Simulation summary

| compound | symmetry | method | remark | heat of formation [eV atom⁻¹] | measured |
|---|---|---|---|---|---|
| LiNaO$_4$Se | I-4, No. 82 | SevenNet-l3i5 (machine-learned potential) | - | -1.39 | - |
| O$_2$P$_3$S$_3$ | I4/mmm, No. 139 | MACE-MPA-0+D3(BJ) (machine-learned potential) | - | -0.19 | - |
| YRh2B2C | I4/mmm | PET-OMat-S (machine-learned potential) | - | -0.61 | - |
| AsCa$_2$PRb$_2$ | P4mm, No. 99 | DFT-HSE06 | - | -0.90 | - |
| MgRuTe | F-43m, No. 216 | PET-MAD-S 1.6 (machine-learned potential) | - | -0.11 | - |
| TiRuAl2 | F-43m | DFT-HSE06 | - | -0.70 | - |
| Nb$_5$Ta$_2$Ti | I4/mmm, No. 139 | WC | doubtful: it includes the strain energy of another functional's geometry | 0.02 | - |
| In2S3 | C2/m | r²SCAN+rVV10 | - | -0.82 | In2S3 (I41/amd): formation enthalpy = -85 kcal/mol (298 K) |
| Nb2Si3C5 | R3m | rev-vdW-DF2 | doubtful: it includes the strain energy of another functional's geometry | -0.04 | - |
| RuCu2 | Cmcm | r²SCAN+SOC | - | 0.27 | - |
| CsKLi2S2 | P4mm | MACE-MPA-0 (machine-learned potential) | - | -1.19 | - |
| CuLuSSe | P3m1, No. 156 | rSCAN | doubtful: it includes the strain energy of another functional's geometry | -1.46 | - |
| PdSnSb2 | Cmmm | DFT (LDA) | - | -0.14 | - |
| Al$_2$FePd | P4/mmm, No. 123 | DFT-r2SCAN | - | -0.57 | - |
| Mn$_3$Nb$_2$Ru$_3$TaTi$_3$ | Cmm2, No. 35 | r²SCAN+rVV10 | doubtful: it includes the strain energy of another functional's geometry | -0.39 | - |
| Ba$_2$PdSr$_2$ | P4/mmm, No. 123 | DFT-PBEsol | - | -0.24 | - |
| Co$_3$Ga$_2$Ge | Cmmm, No. 65 | DFT (LDA) | doubtful: it includes the strain energy of another functional's geometry | -0.29 | - |
| delafossite AgAlO$_2$ | R-3m, No. 166 | TM | doubtful: it includes the strain energy of another functional's geometry | -2.05 | - |
| LaO$_2$Rb | P6$_3$/mmc, No. 194 | r²SCAN+D4 | - | -2.86 | - |
| AlHfSi | Fdd2, No. 43 | SOGGA | - | -0.42 | - |
| AgCs$_2$F$_3$ | Immm, No. 71 | r²SCAN+SOC | - | -2.23 | - |
| Ag$_2$Ba$_2$Se$_3$ | C2/m, No. 12 | r²SCAN+D3(BJ)-ATM | doubtful: it includes the strain energy of another functional's geometry | -1.41 | - |
| SY$_2$ | P6$_3$mc, No. 186 | optB88-vdW | doubtful: it includes the strain energy of another functional's geometry | -1.49 | - |
| Hg3Zn2S5 | R3m | DFT-r2SCAN | - | -0.50 | - |